When SiH3SiH2(ads) on Ir(211) at a preadsorbed hfac coverage of 1.6 nm⁻² (1.82 nm² cell, hfac: hexafluoroacetylacetonate) is calculated with rev-vdW-DF2 (remark: a bond is so stretched that an adsorbate may be little more than its pieces), the q_Bader(ads) is 0.71 e, the change in surface work function after adsorption is -0.17 eV and the largest harmonic frequency of the adsorbed species is 2164 cm-1. We ran rev-vdW-DF2 on NH2(ads) on Br-precovered Mo(321) with an Br areal density of 6.3 × 10^14 cm⁻² (slab area 1.11 × 10⁻¹⁴ cm² per cell) and found that its q_Bader(ads) is -0.43 e, its change in surface work function after adsorption is -0.22 eV and its largest harmonic frequency of the adsorbed species is 3409 cm-1. We ran rev-vdW-DF2 on N2H4 adsorbed at Rh(111) with 2.5 nm⁻² of pre-adsorbed Me-amd (1.57 nm² cell, Me-amd: N,N'-dimethylacetamidinate) and found that its q_Bader(ads) is 0.17 e, its change in surface work function after adsorption is -0.01 eV and its largest harmonic frequency of the adsorbed species is 3342 cm-1. We ran rev-vdW-DF2 on CH3* on Ru(0001) with C5H5 preadsorbed at 1.3 nm⁻² (slab area 1.59 × 10⁻¹⁴ cm² per cell) and found that its q_Bader(ads) is -0.32 e, its change in surface work function after adsorption is -0.17 eV and its largest harmonic frequency of the adsorbed species is 2769 cm-1. We ran r²SCAN+rVV10 on PH3* on bixbyite In2O3(111) fluorinated to 10.1 F per nm² (intact molecule, surface coverage 0.56 nm^-2) (remark: electrons probably enter the slab's conduction band, so it's sensitive to the cell and method; a lower structure may have been missed; one of several forms of this termination) and found that its total Bader charge summed over the adsorbate atoms, net of nuclear charge is 1.58 e and its vacuum level shift ΔE_vac due to adsorption is -1.45 eV. When SiH3 adsorbed on Si-terminated IrSi(011) (axes b < a < c) precovered with 4.4 PF3 per nm² (slab area 1.57 × 10⁻¹⁴ cm² per cell) is calculated with rev-vdW-DF2 (remark: an adsorbed state may be short-lived), the q_Bader(ads) is 0.50 e, the change in surface work function after adsorption is -0.04 eV and the largest harmonic frequency of the adsorbed species is 2230 cm-1. When adsorbed Co(CH2CHCH2)(CO)3 on CoSi(100) (mixed Co/Si termination, CH2CHCH2 precoverage 2.6 nm⁻²) (slab area 1.56 × 10⁻¹⁴ cm² per cell) is calculated with rev-vdW-DF2, the q_Bader(ads) is -1.41 e, the change in surface work function after adsorption is 0.23 eV and the largest harmonic frequency of the adsorbed species is 3120 cm-1. When SiHCl2 adsorbed on Si-terminated PtSi(011) (axes b < a < c) precovered with 4.4 PF3 per nm² (slab area 1.58 × 10⁻¹⁴ cm² per cell) is calculated with rev-vdW-DF2 (remark: the surface itself rearranges; the layer rearranges into a higher form than its reference, and a lower one may exist; an adsorbed state may be short-lived; the layer has a lower arrangement that the search missed; the search may have missed a lower arrangement of the layer), the q_Bader(ads) is -0.03 e, the change in surface work function after adsorption is 0.27 eV and the largest harmonic frequency of the adsorbed species is 2230 cm-1. We ran rev-vdW-DF2 on a SiH3SiHSiH3 adsorbate on Si-terminated NbSi2(10-12) bearing 5.2 I atoms nm⁻² (slab area 1.53 × 10⁻¹⁴ cm² per cell) (remark: the surface itself rearranges; the layer rearranges into a higher form than its reference, and a lower one may exist) and found that its q_Bader(ads) is -0.12 e, its change in surface work function after adsorption is 0.10 eV and its largest harmonic frequency of the adsorbed species is 2191 cm-1. We ran rev-vdW-DF2 on a Si3H8 adsorbate on Si-terminated Mo3Si(110) bearing 8.9 Cl atoms nm⁻² (slab area 1.35 × 10⁻¹⁴ cm² per cell) and found that its q_Bader(ads) is 0.02 e, its change in surface work function after adsorption is -0.03 eV and its largest harmonic frequency of the adsorbed species is 2161 cm-1. We ran r²SCAN+rVV10 on N2H4 on the 2×1 Ge(100) surface, each dimer half OH- and half H-terminated, with the OH ends all on one side of the row (intact molecule, surface coverage 0.78 nm^-2) and found that its total Bader charge summed over the adsorbate atoms, net of nuclear charge is 0.05 e and its vacuum level shift ΔE_vac due to adsorption is -0.32 eV. When adsorbed Al(acac)(CH3) on the aluminum-terminated (100) face of NiAl (acac: acetylacetonate) is calculated with rev-vdW-DF2, the q_Bader(ads) is -2.37 e, the ΔΦ upon adsorption (1 adsorbate per 1.0 nm²) is -0.28 eV and the largest harmonic frequency of the adsorbed species is 3030 cm-1. When SiH3CH3 adsorbed on Ni-terminated δ-Ni2Si(100) (axes b < a < c) precovered with 22.9 Ni per nm² (slab area 1.05 × 10⁻¹⁴ cm² per cell) is calculated with rev-vdW-DF2 (remark: an adsorbed state may be short-lived; it may split as it lands), the q_Bader(ads) is 0.11 e, the change in surface work function after adsorption is 0.02 eV and the largest harmonic frequency of the adsorbed species is 3020 cm-1. When AlEt3 adsorbed on GaN(0001), with NH2 on three in four of the top Ga atoms and NH3 on the rest (coverage 0.95 per nm², intact) is calculated with r²SCAN+rVV10 (remark: the slab has an unscreened polarization field), the total Bader charge summed over the adsorbate atoms, net of nuclear charge is 0.00 e and the vacuum level shift ΔE_vac due to adsorption is 1.04 eV. We ran rev-vdW-DF2 on Ru(tmm)(CO)3 adsorbed on Al-terminated RuAl(100) precovered with 16.1 H per nm² (1.61 nm² cell, tmm: trimethylenemethane) and found that its q_Bader(ads) is -1.44 e, its change in surface work function after adsorption is -0.85 eV and its largest harmonic frequency of the adsorbed species is 3134 cm-1. We ran r²SCAN+rVV10 on RuCp2 adsorbed on bare WC(0001), ending in W (intact molecule, surface coverage 1.14 nm^-2) (remark: partly dissociated, with a bond stretched by over 18%) and found that its total Bader charge summed over the adsorbate atoms, net of nuclear charge is -2.07 e and its Φ(with adsorbate) − Φ(without adsorbate) is -1.64 eV. When H/Al3Ti(110) (adatom, Al-terminated surface, preadsorbed N(CH3)2 at 3.6 nm⁻²) (slab area 1.4 × 10⁻¹⁴ cm² per cell) is calculated with rev-vdW-DF2, the q_Bader(ads) is -0.77 e, the change in surface work function after adsorption is -0.01 eV and the largest harmonic frequency of the adsorbed species is 1370 cm-1. We ran rev-vdW-DF2 on SiH2CH3 adsorbed on Si-terminated tetragonal MoSi2(112) precovered with 6.5 CH3 per nm² (1.24 nm² cell) (remark: the surface itself rearranges; the layer has a lower arrangement that the search missed; may include a further rebuilding of the surface) and found that its q_Bader(ads) is -0.34 e, its change in surface work function after adsorption is 0.04 eV and its largest harmonic frequency of the adsorbed species is 3043 cm-1. When HfHCp(NH) adsorbed on Hf/N-terminated HfN(100) is calculated with rev-vdW-DF2, the q_Bader(ads) is -0.57 e, the ΔΦ upon adsorption (1 adsorbate per 1.03 nm²) is 0.16 eV and the largest harmonic frequency of the adsorbed species is 3441 cm-1. When Zr(CH3C(CH2)CH3)F3 adsorbed on Al-terminated D023-ZrAl3(110) is calculated with rev-vdW-DF2, the q_Bader(ads) is -1.78 e, the ΔΦ upon adsorption (1 adsorbate per 1.47 nm²) is -0.12 eV and the largest harmonic frequency of the adsorbed species is 2993 cm-1. When NH3 adsorbed on CsCl-type RuSi(110), Ru/Si termination, N precoverage 6.2 nm⁻² (slab area 0.97 × 10⁻¹⁴ cm² per cell) is calculated with rev-vdW-DF2 (remark: the surface itself rearranges), the q_Bader(ads) is 0.03 e, the change in surface work function after adsorption is -1.59 eV and the largest harmonic frequency of the adsorbed species is 3437 cm-1. When Ta(CH3O)4(NH)/ε-TaN(10-11) (N-terminated surface) is calculated with rev-vdW-DF2, the q_Bader(ads) is -0.90 e, the ΔΦ upon adsorption (1 adsorbate per 1.96 nm²) is -0.64 eV and the largest harmonic frequency of the adsorbed species is 3242 cm-1. When SiOCH(CH3)2 adsorbed on Si/Ti-terminated Ti5Si3(0001) is calculated with rev-vdW-DF2 (remark: the program warned about an electronic state), the q_Bader(ads) is -0.64 e, the ΔΦ upon adsorption (1 adsorbate per 1.44 nm²) is -0.51 eV and the largest harmonic frequency of the adsorbed species is 3026 cm-1. We ran r²SCAN+rVV10 on CoCp2 adsorbed on 4H-SiC(0001), with one H on each top Si atom (intact molecule, surface coverage 1.02 nm^-2) (remark: the gap nearly closes, so it's sensitive to the cell and method) and found that its total Bader charge summed over the adsorbate atoms, net of nuclear charge is 0.02 e, its vacuum level shift ΔE_vac due to adsorption is -0.18 eV and its adsorbate magnetic moment, Hirshfeld spin analysis, magnitude is 0.98 μB. We ran r²SCAN+rVV10 on Ti(NMe2)4 adsorbed on fluorinated anatase TiO2(101), with 5.2 terminal F and 5.2 bridging F per nm² (coverage 0.86 per nm², intact) (remark: the gap nearly closes, so it's sensitive to the cell and method) and found that its total Bader charge summed over the adsorbate atoms, net of nuclear charge is 0.96 e, its vacuum level shift ΔE_vac due to adsorption is -2.62 eV and its adsorbate magnetic moment, Hirshfeld spin analysis, magnitude is 0.97 μB. When an adsorbed Cl atom on the mixed Al–Rh termination of RhAl(110) in the presence of preadsorbed P (7.9 atoms nm⁻²) (slab area 1.01 × 10⁻¹⁴ cm² per cell) is calculated with rev-vdW-DF2 (remark: the layer has a lower arrangement that the search missed; the search may have missed a lower arrangement of the layer), the q_Bader(ads) is -0.78 e, the change in surface work function after adsorption is 0.32 eV and the largest harmonic frequency of the adsorbed species is 270 cm-1. We ran r²SCAN+rVV10 on Si(OEt)4 adsorbed on bare In0.5Ga0.5As(110) (intact molecule, surface coverage 0.51 nm^-2) (remark: the alloy is an ordered stand-in) and found that its total Bader charge summed over the adsorbate atoms, net of nuclear charge is -0.04 e and its vacuum level shift ΔE_vac due to adsorption is -0.96 eV. When CH3CH2CH2CH2 adsorbed on Si/Ti-terminated C54-TiSi2(131) (axes a < b < c) is calculated with rev-vdW-DF2, the q_Bader(ads) is -0.64 e, the ΔΦ upon adsorption (1 adsorbate per 1.11 nm²) is -0.53 eV and the largest harmonic frequency of the adsorbed species is 3016 cm-1. We ran rev-vdW-DF2 on SiHI2 on Ni/Si-terminated NiSi(111) with 6.9 preadsorbed Cl atoms/nm² (slab area 1.16 × 10⁻¹⁴ cm² per cell) and found that its q_Bader(ads) is 0.05 e, its change in surface work function after adsorption is -0.17 eV and its largest harmonic frequency of the adsorbed species is 1521 cm-1. When acetic acid adsorbed on bare monoclinic ZrO2(001) (coverage 0.93 per nm², intact) is calculated with r²SCAN+rVV10 (remark: the surface is metastable, as it has a lower form; a bond of the surface opens), the total Bader charge summed over the adsorbate atoms, net of nuclear charge is -0.11 e and the vacuum level shift ΔE_vac due to adsorption is -0.24 eV. When SiHMe3 adsorbed on hydroxylated rutile SnO2(110), with 4.7 terminal OH and 4.7 bridging OH per nm² (coverage 0.78 per nm², intact) is calculated with r²SCAN+rVV10 (remark: at best metastable, as a reacted form is lower in r2SCAN+rVV10), the total Bader charge summed over the adsorbate atoms, net of nuclear charge is 0.01 e and the vacuum level shift ΔE_vac due to adsorption is -0.10 eV. We ran rev-vdW-DF2 on N(CH3)2-precovered (3.6 nm⁻²), Al-terminated Al3Ta(110) with adsorbed Al(CH3)3 (slab area 1.4 × 10⁻¹⁴ cm² per cell) (remark: it may split as it lands) and found that its q_Bader(ads) is -0.03 e, its change in surface work function after adsorption is 0.04 eV and its largest harmonic frequency of the adsorbed species is 3010 cm-1.